Calculated properties

When the gas-phase reaction MoOCl4 + HOSiH2OSiH2OH → Mo(OSiH2OSiH2OH)(OH)Cl4 (second reactant: a molecular model of a pair of neighbouring silanols; surface modeled: silica) is calculated with ωB97X-D3(BJ), the q(Mo) (Hirshfeld, reactant 1) is 0.82 e, the H-O distance (shorter reacting bond in the second reactant) is 0.96 Å, the H-O Mayer bond order (shorter reacting bond in the second reactant) is 0.94, the H-O distance (longer reacting bond in the second reactant) is 0.97 Å and the H-O Mayer bond order (longer reacting bond in the second reactant) is 0.93.
We ran DFT (r2SCAN) on a Ga atom (bonded to 5 O; to 4 O without the defect; 2.41 Å from the defect) at interstitial H (charge +1; as a hydroxyl; nearest metals Ga at 2.4 Å, In at 2.6 Å, Ga at 2.8 Å, Ga at 2.9 Å and Zn at 3.0 Å) in amorphous form of InGaZnO$_4$ (remark: such values missed their lab check; a learned potential made the glass; includes a lasting rearrangement of the glass) and found that its ⁷¹Ga C_Q is 22.4 MHz and its electric field gradient asymmetry parameter is 0.89.